Within PBE, Pt2GeSi (Pmc21) (+0.75% biaxial strain in the (001) plane) is found to have a lattice parameter a of 3.715 Å, a lattice parameter b of 6.160 Å, a cell length c of 5.696 Å, a crystallographic density D_x of 12.51 g/cm^3, a mean nearest-neighbour distance of 2.455 Å and a shortest Pt–neighbor distance in the first coordination shell of 2.408 Å.
Within PBEsol, monoclinic La2GeSiO7 (Cm) is found to have an E_form of -2.95 eV atom⁻¹.
Within PET-OMAD-S+D3(BJ) (machine-learned potential), trigonal In2SeS (P-3m1) (biaxially strained by -4.5% in the (0001) plane) is found to have an average volume per atom of 24.5 Å^3/atom.
As measured, Ba0.5Sr0.5TiO3 (alloy, Pm-3m) has an optical gap of 3.05 eV (film, spin-coated at 5500 rpm on Si, annealed at 850 C, Tauc plot from reflectance). monoclinic BaSrTi2O6 (Pm) was studied in r2SCAN+rVV10, where its calculated band gap equals 2.53 eV.
Within PBEsol, ZrTaTi2Si4 (Pmmm) is found to have a lattice parameter a of 3.647 Å, a lattice parameter b of 4.429 Å, a cell length c of 7.592 Å, a crystallographic density D_x of 6.504 g/cm^3 and a mean nearest-neighbour distance of 2.615 Å.
Within r2SCAN, PbCdS2 (I4/mcm) (at 4.5 GPa) is found to have a lattice parameter a of 7.107 Å, a cell length c of 6.743 Å, a crystallographic density D_x of 7.483 g/cm^3, a mean nearest-neighbour distance of 2.690 Å, a shortest S–neighbor distance in the first coordination shell of 2.559 Å and a distance from sulfur to the furthest atom in its first coordination sphere of 2.559 Å.
Within PBE, hexagonal Sn3Al (P-6m2) is found to have an average volume per atom of 25.4 Å^3/atom.
TiO2(B) (C2/m) (+1.2% biaxial strain in the (010) plane) was studied in PBEsol, where its distance from titanium to the furthest atom in its first coordination sphere equals 2.157 Å and its out-of-plane strain ε_⊥ for the (010) orientation equals -0.959 %.
Ca3FeF8 (Cmcm) was studied in r2SCAN, where its magnetic moment equals 0.33 μB/atom.
Within LDA, a two-dimensional structure of MnFePBr (remark: doubtful) is found to have a work function Φ of 5.36 eV.
trigonal MgCdZn2S4 (P3m1) was studied in PBEsol, where its lattice parameter a equals 3.912 Å, its cell length c equals 12.89 Å, its crystallographic density D_x equals 3.847 g/cm^3, its mean nearest-neighbour distance equals 2.362 Å, its shortest S–neighbor distance in the first coordination shell equals 2.315 Å and its distance from sulfur to the furthest atom in its first coordination sphere equals 2.511 Å.
CoNi2B3 (C2/m) was studied in PET-OMat-S (machine-learned potential), where its average volume per atom equals 7.9 Å^3/atom.
Within PET-OMat-S (machine-learned potential), orthorhombic GeMoO5 (Pmn2_1) (+1.5% [010] uniaxial strain) is found to have an average volume per atom of 12.8 Å^3/atom.
In experiments on BN (cubic, F-43m), the shear modulus is 409 GPa. In experiments on BN (hexagonal, P63/mmc), the Young's modulus is 85.5 GPa (ceramic, 298 K, hot-pressed, parallel to pressing direction). w-BN (P63mc) was studied in PBE, where its Voigt–Reuss–Hill shear modulus equals 383.1 GPa, its Hill-averaged Young's modulus equals 856.4 GPa, its elastic constant C11 equals 926.6 GPa, its elastic constant C12 equals 129.3 GPa and its elastic constant C13 equals 58.46 GPa.
monoclinic SnSi5C6 (C2) (under 10 GPa pressure) was studied in GFN1-xTB (tight binding) (remark: doubtful), where its electron band mass equals 0.42 m0.
Pb2ScNbO6 (P4/mmm) was studied in PBE, where its E_form equals -2.28 eV atom⁻¹.
hexagonal Li6FePb2 (P-62m) was studied in PBE, where its mean density of states in a window of roughly ±0.2 eV centred on E_F equals 0.783 states/eV per atom, its spin polarisation of the electronic states near the Fermi level equals -64.78 % and its largest atomic spin magnetic moment equals 2.722 Bohr magnetons.
Within PBEsol, a two-dimensional structure of C (both in-plane lattice constants changed by -2.4%) is found to have a ΔE vs. the undeformed cell of 42.61 meV atom⁻¹ and a mean in-plane stress (σ_xx + σ_yy)/2 (negative in compression) of -11.37 N/m.
TiCr2Ge6 (C222) (-3% biaxial strain in the (001) plane) was studied in BLYP, where its average volume per atom equals 15.5 Å^3/atom.
Within LDA, rhombohedral Ga2AsBr (R3m) (biaxially strained by -1% in the (0001) plane) is found to have a lowest q = 0 optical phonon frequency ν_opt (minus sign if imaginary) of 36.24 cm⁻¹.
rhombohedral V2Mo2O11 (R-3m) (-1.5% uniaxial deformation along [0001], cell otherwise fixed) was studied in r2SCAN+D3(BJ)-ATM, where its calculated band gap equals 0.93 eV.
cubic GeTiO4 (F-43m) (at the lattice parameters of GeSiO4) was studied in PBE, where its elastic constant C11 equals 189.9 GPa, its elastic constant C12 equals 202.0 GPa and its elastic constant C44 equals -4.09 GPa.
Experiment gives ScN (Fm-3m) a band gap of 0.9 eV. Within PBE+rVV10L, rock-salt ScN (Fm-3m) is found to have a calculated band gap of 0.00 eV.
Within PBEsol, tetragonal Fe2PtNi9 (P4/mmm) is found to have a mean density of states in a window of roughly ±0.4 eV centred on E_F of 1.073 states/eV per atom, a spin polarisation of the electronic states near the Fermi level of -56.14 % and a largest atomic spin magnetic moment of 2.911 Bohr magnetons.
Within PBEsol, Pb2OF5 (C2/m) is found to have a directional harmonic mean hole mass ⟨1/m_h*⟩⁻¹ of 1.437 m0.
Within PET-OMat-S (machine-learned potential), rhombohedral GaAlP2 (R3m) (remark: without LO-TO splitting) is found to have a top zone-centre optical mode of 441 cm⁻¹.
cubic Mo (Fm-3m) was studied in LDA (VWN), where its mean density of states in a window of roughly ±0.2 eV centred on E_F equals 1.249 states/eV per atom and its Fermi-surface average of v_F equals 5.578 10⁵ m/s.
InBiOF5 (C2/m) was studied in SevenNet-0 (machine-learned potential), where its average volume per atom equals 15.5 Å^3/atom.
cubic CsKO (F-43m) was studied in PBE (remark: without LO-TO splitting), where its top zone-centre optical mode equals 143 cm⁻¹.
Within PBEsol, Cs2InBiF6 (Fm-3m) (remark: without LO-TO splitting) is found to have a top zone-centre optical mode of 419 cm⁻¹.
Within HSE06@PBE, a sheet of GeTe (-1% biaxial strain in its plane) is found to have a calculated smallest valence-to-conduction band gap at the same k-point of 1.138 eV.
Within PET-MAD-S 1.6 (machine-learned potential), tetragonal GeSn3 (P-4m2) is found to have a Voigt–Reuss–Hill shear modulus of 20.39 GPa, a Hill-averaged Young's modulus of 52.97 GPa, an elastic constant C11 of 74.99 GPa, an elastic constant C12 of 22.74 GPa, an elastic constant C13 of 34.69 GPa and an elastic constant C33 of 61.56 GPa.